DFT results

Compound & Symmetry & Method & Elastic Debye temperature [K] \\
\hline
HgCoS2 & R-3m & r2SCAN & 213.8 \\